Computed values

| formula | case | method | remark | result |
|---|---|---|---|---|
| bulk InAs (F-43m) in which 3.12% of the indium sites are occupied by magnesium (impurity density 5.6×10²⁰ cm⁻³) | periodic impurity array (q = 0), undoped r2SCAN+rVV10 latt. params., w/o SOC | r²SCAN | not checked against measurements | E_V − E_F 0.175 eV; CBM position above E_F 0.378 eV |
| Ge (Fd-3m) substitutionally doped with 1.4×10²¹ cm⁻³ In (3.12 at.%) | non-SOC calculation, ordered array of neutral impurities, host at its undoped r2SCAN lattice constants, conduction band edge defined at L | HSE06 on r²SCAN geometries | not checked against measurements | hole Fermi energy (E_v − E_F) with the acceptors replaced by host atoms and their holes compensated by jellium 0.492 eV |
| bulk SiGe (F-43m) in which 3.7% of the silicon sites are occupied by gallium (impurity density 8.7×10²⁰ cm⁻³) | ordered alloy, periodic dopants in charge state q = 0, undoped lattice parameters from r2SCAN, w/o SOC | r²SCAN | not checked against measurements | rigid-band Fermi energy measured downward from the valence band edge of the dopant-free host at matched hole density 0.328 eV; Fermi-level DOS of the undoped crystal in the rigid-band approximation (RBA) at the same hole density p 4.3e+21 per eV per cm³ |
| P-4m2 phase of Si3Ge with gallium substituted for 2.08% of its germanium atoms (2.5×10²⁰ dopants per cm³) | ordered alloy, periodic dopants in charge state q = 0, undoped lattice parameters from r2SCAN, w/o SOC | r²SCAN | not checked against measurements | E_V − E_F 0.156 eV; CBM position above E_F 0.675 eV |
| InAs (F-43m) with Zn on 6.25% of the In sites (1.1×10²¹ cm⁻³) | periodic array of neutral dopants, at the undoped r2SCAN+rVV10 lattice, no spin-orbit coupling | r²SCAN | not checked against measurements | hole Fermi energy (E_v − E_F) with the acceptors replaced by host atoms and their holes compensated by jellium 0.280 eV |
| F-43m phase of GaAs with C-for-As substitution at 6.25% of the As positions (doping level 1.4×10²¹ cm⁻³) | periodically doped with neutral impurities, r2SCAN cell parameters from before doping, excluding SOC | HSE06 on r²SCAN geometries | not checked against measurements | hole Fermi energy (E_v − E_F) with the acceptors replaced by host atoms and their holes compensated by jellium 0.358 eV |
| SiGe (F-43m) with In on 1.56% of the Si sites (3.7×10²⁰ cm⁻³) | ordered alloy, periodic array of neutral dopants, at the undoped r2SCAN lattice, no spin-orbit coupling | TASK on r²SCAN geometries | not checked against measurements | E_V − E_F 0.201 eV; CBM position above E_F 1.214 eV |
| InP (F-43m) with Ge on 6.25% of the P sites (1.2×10²¹ cm⁻³) | periodic array of neutral dopants, at the undoped r2SCAN+rVV10 lattice, no spin-orbit coupling | r²SCAN | not checked against measurements | hole Fermi energy (E_v − E_F) with the acceptors replaced by host atoms and their holes compensated by jellium 0.271 eV |
| Si (Fd-3m) with Ga on 1.85% of the Si sites (9.2×10²⁰ cm⁻³) | periodic array of neutral dopants, at the undoped r2SCAN lattice, no spin-orbit coupling | TASK on r²SCAN geometries | not checked against measurements | E_V − E_F 0.324 eV; CBM position above E_F 1.239 eV |
| 2H-MoTe2 (P63/mmc) substitutionally doped with arsenic to 5.4×10²⁰ cm⁻³ (2.08% of the tellurium sites) | layered bulk, neutral dopants in a periodic supercell, undoped r2SCAN+rVV10 lattice parameters, without SOC | TASK on r²SCAN+rVV10 geometries | not checked against measurements; the sampled k-points may miss some valleys | hole Fermi energy (E_v − E_F) with the acceptors replaced by host atoms and their holes compensated by jellium 0.131 eV |
| bulk SiGe (F-43m) in which 3.12% of the silicon sites are occupied by thallium (impurity density 7.3×10²⁰ cm⁻³) | ordered alloy, periodic dopants in charge state q = 0, undoped lattice parameters from r2SCAN, w/o SOC | TASK on r²SCAN geometries | not checked against measurements | hole Fermi energy (E_v − E_F) with the acceptors replaced by host atoms and their holes compensated by jellium 0.329 eV |
| InAs (F-43m) with Cd on 3.12% of the In sites (5.6×10²⁰ cm⁻³) | periodic array of neutral dopants, at the undoped r2SCAN+rVV10 lattice, no spin-orbit coupling | r²SCAN | not checked against measurements | hole Fermi energy (E_v − E_F) with the acceptors replaced by host atoms and their holes compensated by jellium 0.181 eV |
| GaAs (F-43m) with Si on 6.25% of the As sites (1.4×10²¹ cm⁻³) | periodic array of neutral dopants, at the undoped r2SCAN lattice, no spin-orbit coupling | LAK on r²SCAN geometries | not checked against measurements | rigid-band Fermi energy measured downward from the valence band edge of the dopant-free host at matched hole density 0.342 eV; Fermi-level DOS of the undoped crystal in the rigid-band approximation (RBA) at the same hole density p 6.5e+21 per eV per cm³ |
| 3C-SiC crystal (F-43m) with 3.0×10²¹ gallium atoms per cubic centimeter incorporated on 6.25% of its silicon sites | periodically doped with neutral impurities, r2SCAN cell parameters from before doping, excluding SOC | HSE06 on r²SCAN geometries | not checked against measurements | rigid-band Fermi energy measured downward from the valence band edge of the dopant-free host at matched hole density 0.271 eV; Fermi-level DOS of the undoped crystal in the rigid-band approximation (RBA) at the same hole density p 1.5e+22 per eV per cm³ |
| F-43m phase of SiGe with B-for-Si substitution at 6.25% of the Si positions (doping level 1.5×10²¹ cm⁻³) | ordered alloy, periodic dopants in charge state q = 0, undoped lattice parameters from r2SCAN, w/o SOC | r²SCAN | not checked against measurements | E_V − E_F 0.451 eV; CBM position above E_F 1.204 eV |
| GaAs (F-43m) with Be on 3.7% of the Ga sites (8.1×10²⁰ cm⁻³) | periodic array of neutral dopants, at the undoped r2SCAN lattice, no spin-orbit coupling | TASK on r²SCAN geometries | not checked against measurements | hole Fermi energy (E_v − E_F) with the acceptors replaced by host atoms and their holes compensated by jellium 0.263 eV |
| 2H-WS2 (P63/mmc) with V on 4.17% of the W sites (7.7×10²⁰ cm⁻³) | bulk layered crystal, periodic array of neutral dopants, at the undoped r2SCAN+rVV10 lattice, no spin-orbit coupling | LAK on r²SCAN+rVV10 geometries | not checked against measurements | rigid-band Fermi energy measured downward from the valence band edge of the dopant-free host at matched hole density 0.437 eV; Fermi-level DOS of the undoped crystal in the rigid-band approximation (RBA) at the same hole density p 3e+21 per eV per cm³ |
| P-4m2 phase of Si3Ge with gallium substituted for 6.25% of its germanium atoms (7.5×10²⁰ dopants per cm³) | ordered alloy, periodic dopants in charge state q = 0, undoped lattice parameters from r2SCAN, w/o SOC | TASK on r²SCAN geometries | not checked against measurements | rigid-band Fermi energy measured downward from the valence band edge of the dopant-free host at matched hole density 0.318 eV; Fermi-level DOS of the undoped crystal in the rigid-band approximation (RBA) at the same hole density p 4e+21 per eV per cm³ |
| F-43m phase of GaAs with Be-for-Ga substitution at 6.25% of the Ga positions (doping level 1.4×10²¹ cm⁻³) | periodically doped with neutral impurities, r2SCAN cell parameters from before doping, excluding SOC | HSE06 on r²SCAN geometries | not checked against measurements | hole Fermi energy (E_v − E_F) with the acceptors replaced by host atoms and their holes compensated by jellium 0.358 eV |
| bulk Si (Fd-3m) containing Al_Si defects at a site fraction of 1.56% (7.7×10²⁰ cm⁻³) | periodically doped with neutral impurities, r2SCAN cell parameters from before doping, excluding SOC | HSE06 on r²SCAN geometries | not checked against measurements | E_V − E_F 0.241 eV; CBM position above E_F 1.287 eV |
| bulk InAs (F-43m) in which 1.56% of the indium sites are occupied by cadmium (impurity density 2.8×10²⁰ cm⁻³) | periodic impurity array (q = 0), undoped r2SCAN+rVV10 latt. params., w/o SOC | r²SCAN | not checked against measurements | E_V − E_F 0.113 eV; CBM position above E_F 0.232 eV |
| bulk Ge (Fd-3m) containing B_Ge defects at a site fraction of 0.781% (3.4×10²⁰ cm⁻³) | non-SOC calculation, ordered array of neutral impurities, host at its undoped r2SCAN lattice constants, conduction band edge defined at L | LAK on r²SCAN geometries | not checked against measurements | hole Fermi energy (E_v − E_F) with the acceptors replaced by host atoms and their holes compensated by jellium 0.208 eV |
| 2H-MoSe2 (P63/mmc) substitutionally doped with phosphorus to 5.0×10²⁰ cm⁻³ (1.56% of the selenium sites) | layered bulk, neutral dopants in a periodic supercell, undoped r2SCAN+rVV10 lattice parameters, without SOC | r²SCAN on r²SCAN+rVV10 geometries | not checked against measurements; the sampled k-points may miss some valleys | hole Fermi energy (E_v − E_F) with the acceptors replaced by host atoms and their holes compensated by jellium 0.239 eV |
| GaAs (F-43m) with Zn on 3.12% of the Ga sites (6.9×10²⁰ cm⁻³) | periodic array of neutral dopants, at the undoped r2SCAN lattice, no spin-orbit coupling | LAK on r²SCAN geometries | not checked against measurements | hole Fermi energy (E_v − E_F) with the acceptors replaced by host atoms and their holes compensated by jellium 0.221 eV |
| bulk SiGe (F-43m) in which 3.7% of the germanium sites are occupied by gallium (impurity density 8.7×10²⁰ cm⁻³) | ordered alloy, periodic dopants in charge state q = 0, undoped lattice parameters from r2SCAN, w/o SOC | LAK on r²SCAN geometries | not checked against measurements | E_V − E_F 0.318 eV; CBM position above E_F 1.361 eV |
| 4H-SiC (P63mc) with Ga on 1.56% of the Si sites (7.6×10²⁰ cm⁻³) | periodic array of neutral dopants, site beside 4 C (hexagonal), at the undoped r2SCAN lattice, site symmetry 3m, no spin-orbit coupling | HSE06 on r²SCAN geometries | not checked against measurements; another form is close in energy, and other methods may prefer it | E_V − E_F 0.125 eV; CBM position above E_F 3.173 eV |
| bulk InAs (F-43m) in which 1.56% of the indium sites are occupied by beryllium (impurity density 2.8×10²⁰ cm⁻³) | periodic impurity array (q = 0), undoped r2SCAN+rVV10 latt. params., w/o SOC | r²SCAN | not checked against measurements | E_V − E_F 0.112 eV; CBM position above E_F 0.259 eV |
| 3C-SiC crystal (F-43m) with 1.8×10²¹ aluminum atoms per cubic centimeter incorporated on 3.7% of its silicon sites | periodically doped with neutral impurities, r2SCAN cell parameters from before doping, excluding SOC | HSE06 on r²SCAN geometries | not checked against measurements | rigid-band Fermi energy measured downward from the valence band edge of the dopant-free host at matched hole density 0.185 eV; Fermi-level DOS of the undoped crystal in the rigid-band approximation (RBA) at the same hole density p 1.3e+22 per eV per cm³ |
| 2H-MoS2 (P63/mmc) substitutionally doped with niobium to 7.7×10²⁰ cm⁻³ (4.17% of the molybdenum sites) | layered bulk, neutral dopants in a periodic supercell, undoped r2SCAN+rVV10 lattice parameters, without SOC | LAK on r²SCAN+rVV10 geometries | not checked against measurements | rigid-band Fermi energy measured downward from the valence band edge of the dopant-free host at matched hole density 0.386 eV; Fermi-level DOS of the undoped crystal in the rigid-band approximation (RBA) at the same hole density p 3.3e+21 per eV per cm³ |
| 2H-MoTe2 (P63/mmc) with Nb on 3.12% of the Mo sites (4.1×10²⁰ cm⁻³) | bulk layered crystal, periodic array of neutral dopants, at the undoped r2SCAN+rVV10 lattice, no spin-orbit coupling | LAK on r²SCAN+rVV10 geometries | not checked against measurements; the sampled k-points may miss some valleys | hole Fermi energy (E_v − E_F) with the acceptors replaced by host atoms and their holes compensated by jellium 0.106 eV |
| 2H-WS2 (P63/mmc) substitutionally doped with arsenic to 3.7×10²⁰ cm⁻³ (1% of the sulfur sites) | layered bulk, neutral dopants in a periodic supercell, undoped r2SCAN+rVV10 lattice parameters, without SOC | TASK on r²SCAN+rVV10 geometries | not checked against measurements | hole Fermi energy (E_v − E_F) with the acceptors replaced by host atoms and their holes compensated by jellium 0.279 eV |
| Si (Fd-3m) with Ga on 0.781% of the Si sites (3.9×10²⁰ cm⁻³) | periodic array of neutral dopants, at the undoped r2SCAN lattice, no spin-orbit coupling | r²SCAN | not checked against measurements | E_V − E_F 0.161 eV; CBM position above E_F 0.885 eV |